Er on In's site in bixbyite In2O3 (C2-symmetric In site, charge +2, no free-carrier scattering, 1e20 defects/cm³) was studied in HSE06 (partly with r²SCAN force constants) + T-matrix and Boltzmann transport (remark: the same calculation in r2SCAN missed its lab check on dopants that give free carriers), where its lattice thermal conductivity κ$_L$ at 300 K in the mass-only approximation for defect scattering equals 12.4 W m⁻¹ K⁻¹.
Pd on Ga's site in beta-Ga2O3 (C2/m) (octahedral Ga site, charge +1, no free-carrier scattering, 1e20 defects/cm³, averaged over directions) was studied in r²SCAN + T-matrix and Boltzmann transport (remark: this method missed its lab check on dopants that give free carriers; the defect's scattering is probably a little low), where its lattice thermal conductivity at 300 K with a boundary scattering length of 20 nm equals 5.86 W m⁻¹ K⁻¹, its lattice thermal conductivity at 300 K with a boundary scattering length of 100 nm equals 9.60 W m⁻¹ K⁻¹ and its lattice thermal conductivity at 300 K with a boundary scattering length of 1000 nm equals 14.6 W m⁻¹ K⁻¹.
Within r²SCAN + T-matrix and Boltzmann transport, W on Si's site in 3C-SiC (F-43m) (neutral, 2 unpaired electrons, 1e20 defects/cm³) (remark: this method missed its lab check; leaves out scattering by the defect's spin or reorientation) is found to have a lattice thermal conductivity κ$_L$ at 300 K in the mass-only approximation for defect scattering of 178 W m⁻¹ K⁻¹ and a κ$_L$ (300 K, defect IFC perturbation only) of 318 W m⁻¹ K⁻¹.
W on Ga's site in ZnInGaO4 (R3m) (ordered model, charge +3, no free-carrier scattering, 1e20 defects/cm³) was studied in r²SCAN + T-matrix and Boltzmann transport (remark: this method missed its lab check on dopants that give free carriers; the defect's scattering is probably a little low; the real, disordered material conducts heat much less well), where its lattice contribution to the thermal conductivity in the c direction at 300 K equals 13.9 W m⁻¹ K⁻¹.
Within HSE06 (partly with r²SCAN force constants) + T-matrix and Boltzmann transport, a B-on-N substitution (B$_{\mathrm{N}}$) in hexagonal GaN (charge -1, 1 unpaired electron, no free-carrier scattering, 1e20 defects/cm³, averaged over directions) (remark: the same calculation in r2SCAN missed its lab check on dopants that give free carriers; the defect's scattering is probably a little low; leaves out scattering by the defect's spin or reorientation; the change in the bonds probably reaches beyond the atoms calculated; from a small supercell, whose images affect the defect strongly) is found to have a lattice thermal conductivity at 300 K with a boundary scattering length of 20 nm of 16.6 W m⁻¹ K⁻¹, a lattice thermal conductivity at 300 K with a boundary scattering length of 100 nm of 35.0 W m⁻¹ K⁻¹ and a lattice thermal conductivity at 300 K with a boundary scattering length of 1000 nm of 57.9 W m⁻¹ K⁻¹.